First-principles data

Sc2Sn in No. 62 by DFT-r2SCAN -> ΔHf -0.63 eV per atom
Na2CO3 (soda ash) in No. 59 by DFT-PBE -> ΔHf -1.75 eV per atom [experiment: Na2CO3 (α): formation enthalpy = -1130.7 kJ/mol, or -1.9531 eV/atom (298 K)]
LiB (lithium monoboride) in No. 12 by DFT-r2SCAN -> ΔHf -0.03 eV per atom
TaNSe in No. 129 by r2SCAN+rVV10 -> ΔHf -0.99 eV per atom
NaFe4S4 in No. 8 by r2SCAN+rVV10 -> ΔHf -0.61 eV per atom
Tl4SnSe2S2 in P-1 by DFT-r2SCAN -> ΔHf -0.50 eV per atom
CrOF in No. 59 by r2SCAN+rVV10 -> ΔHf -2.73 eV per atom
ScZrAu2Si2 in P-6m2 by DFT-r2SCAN -> ΔHf -0.70 eV per atom
MgGeP2 (magnesium germanium phosphide) in No. 92 by r2SCAN+rVV10 -> ΔHf -0.31 eV per atom
SrCaCdSb2 in No. 36 by r2SCAN+rVV10 -> ΔHf -1.02 eV per atom
SrCrSb in No. 129 by DFT-HSE06 -> ΔHf -0.78 eV per atom
Ni9O8F2 in R-3m by r2SCAN+U -> ΔHf -1.38 eV per atom
Rb2LuYO4 in No. 164 by DFT-r2SCAN -> ΔHf -2.95 eV per atom
Mg3N2 (magnesium nitride) in No. 164 by r2SCAN+rVV10 -> ΔHf -0.83 eV per atom [experiment: Mg3N2 (Ia-3): formation enthalpy = -110.24 kcal/mol (298.15 K)]
RbFe3O6 in No. 176 by r2SCAN+U -> ΔHf -1.48 eV per atom
Ra2SrMoO6 in No. 12 by DFT-PBEsol -> ΔHf -2.65 eV per atom
Cu2MgAl2Te5 in No. 5 by DFT-r2SCAN -> ΔHf -0.53 eV per atom
YbBe2N2 in No. 164 by DFT-r2SCAN -> ΔHf -1.20 eV per atom
LiBa2GaS4 in No. 11 by r2SCAN+rVV10 -> ΔHf -1.85 eV per atom
ScCrF6 in No. 148 by DFT-r2SCAN -> ΔHf -3.68 eV per atom
Fe2WSi in No. 156 by DFT-r2SCAN -> ΔHf -0.08 eV per atom
Fe6NiSn in No. 166 by DFT-r2SCAN -> ΔHf 0.05 eV per atom
Li4IrGa2 in No. 166 by DFT-r2SCAN -> ΔHf -0.38 eV per atom
Na3LiCo2O6 in P1 by DFT-r2SCAN -> ΔHf -1.49 eV per atom